Simulation summary

Q: What does transition-state theory on optB88-vdW//r2SCAN+rVV10 give for the reaction C2H5O* + H* → EtOH at a full inhibitor layer of ethanol (bound by EtOH + OH* → C2H5O* + H2O; 3.4 per nm²) on amorphous SiO₂ with 4.1×10¹⁴ OH/cm² (supercell area of 1.45 nm²) (remark: r2SCAN+rVV10 missed its lab check on layers' densities and losses; a lower path may exist; one patch of a glass that a learned potential made; the adsorbed product is no minimum; the loss may only thin the layer; the products lie above the transition state; the slab has a lower form)?
A: The log10(r_net / s⁻¹) per site at 150 °C, competing reactions neglected is -8.2, the log10(r_net / s⁻¹) per site at 250 °C, competing reactions neglected is -3.4, the log10(r_net / s⁻¹) per site at 350 °C, competing reactions neglected is -0.2 and the log10(r_net / s⁻¹) per site at 450 °C, competing reactions neglected is 1.8.

Task: estimate the transition-state theory on rev-vdW-DF2//r2SCAN+rVV10 result for the reaction Hf(NEtMe)4 → C12H31HfN4* + H* (by C-H scission; Hf(NEtMe)4 = tetrakis(ethylmethylamido)hafnium) at a full inhibitor layer of acetic acid (bound by AcOH → C2H3O2* + ½ H2; 7.6 per nm²) on bare (0001) face of ruthenium (1.57 nm² supercell, gas pressure 10 Pa) (remark: not checked against measurements; from a constrained structure, not a true saddle; the final products' energy is unknown; the inhibitors move aside, over an unknown barrier; with estimated vibrations).
Answer: log10(r_net / s⁻¹) per site at 150 °C, competing reactions neglected -45.0, log10(r_net / s⁻¹) per site at 250 °C, competing reactions neglected -37.7 and log10(r_net / s⁻¹) per site at 350 °C, competing reactions neglected -32.7

Q: What does transition-state theory on r2SCAN+rVV10 give for the reaction [C5H13O2Si]* + Ru(tmm)(CO)3 → [C5H13O2Si]Ru(tmm)(CO)2* + CO (Ru(tmm)(CO)3 = tricarbonyl(trimethylenemethane)ruthenium) at a full inhibitor layer of trimethoxy(propyl)silane (bound by Si(nPr)(OMe)3 → SiC5H13O2* + CH2O* + ½ H2; 2.0 per nm²) on bare (110) face of tungsten (1.48 nm² supercell, gas pressure 10 Pa) (remark: not checked against measurements; an unconfirmed saddle; the separated products may be too high; with estimated vibrations)?
A: The log10(r_net / s⁻¹) per site at 150 °C, competing reactions neglected is -19.1, the log10(r_net / s⁻¹) per site at 250 °C, competing reactions neglected is -15.4 and the log10(r_net / s⁻¹) per site at 350 °C, competing reactions neglected is -13.0.

Task: estimate the transition-state theory on optB88-vdW//r2SCAN+rVV10 result for the reaction MoCl5 → MoCl4* + Cl* at a full inhibitor layer of bis(dimethylamino)dimethylsilane (bound by SiMe2(NMe2)2 + H* → SiC4H12N* + C2H7N; 1.8 per nm²), less one molecule per cell, on amorphous Al₂O₃ with 7.2×10¹⁴ OH/cm² (1.11 nm² supercell, gas pressure 10 Pa) (remark: not checked against measurements; one patch of a glass that a learned potential made; the product can fall back, so it assumes a further step that takes 1 s; the slab has a lower form; with estimated vibrations).
Answer: log10(r_net / s⁻¹) per site at 250 °C, competing reactions neglected -4.5, log10(r_net / s⁻¹) per site at 400 °C, competing reactions neglected -4.3 and log10(r_net / s⁻¹) per site at 550 °C, competing reactions neglected -5.9

Task: estimate the transition-state theory on ωB97M-V//r2SCAN+rVV10 result for the reaction O-H* + Hf(NMe2)4 → O-Hf(NMe2)3* + HNMe2 (Hf(NMe2)4 = tetrakis(dimethylamido)hafnium) at a full inhibitor layer of chlorotrimethylsilane (bound by SiMe3Cl + H* → SiC3H9* + HCl; 2.5 per nm²) on amorphous HfO₂ with 6.7×10¹⁴ OH/cm² (1.19 nm² supercell, gas pressure 10 Pa) (remark: not checked against measurements; a surface atom is drawn up, over an unknown barrier; from a constrained structure, not a true saddle; one patch of a glass that a learned potential made; the true top may be higher; with estimated vibrations).
Answer: log10(r_net / s⁻¹) per site at 150 °C, competing reactions neglected -13.9, log10(r_net / s⁻¹) per site at 250 °C, competing reactions neglected -12.3 and log10(r_net / s⁻¹) per site at 350 °C, competing reactions neglected -11.2

Task: estimate the transition-state theory on rev-vdW-DF2//r2SCAN+rVV10 result for the reaction [C5H13O2Si]* + Ru(tmm)(CO)3 → [C5H13O2Si]Ru(tmm)(CO)2* + CO (Ru(tmm)(CO)3 = tricarbonyl(trimethylenemethane)ruthenium) at a full inhibitor layer of trimethoxy(propyl)silane (bound by Si(nPr)(OMe)3 + H* → SiC5H13O2* + CH4O; 1.8 per nm²) on O-covered TiN(111) (1 ML O in the sites the next N layer would occupy), 1/3 of the O carrying H (1.62 nm² supercell, gas pressure 10 Pa) (remark: not checked against measurements; with estimated vibrations).
Answer: log10(r_net / s⁻¹) per site at 150 °C, competing reactions neglected -19.8, log10(r_net / s⁻¹) per site at 250 °C, competing reactions neglected -16.1 and log10(r_net / s⁻¹) per site at 350 °C, competing reactions neglected -13.6

Q: What does transition-state theory on HSE06-D3(BJ)//r2SCAN+rVV10 give for the reaction [C6H5O]* + MoO2Cl2 → Cl* + [C6H5O]MoO2Cl at a full inhibitor layer of phenol (bound by phenol → C6H5O* + H*; 1.7 per nm²), less one molecule per cell, on a-Si₃N₄ with 4.3 NH₂/nm² and 4.3 NH/nm² (1.16 nm² supercell, gas pressure 10 Pa) (remark: not checked against measurements; its edge-sharing tetrahedra may be unusually reactive; one patch of a glass that a learned potential made; the slab has a lower form; with estimated vibrations)?
A: The log10(r_net / s⁻¹) per site at 250 °C, competing reactions neglected is -8.1, the log10(r_net / s⁻¹) per site at 400 °C, competing reactions neglected is -5.5 and the log10(r_net / s⁻¹) per site at 550 °C, competing reactions neglected is -4.7.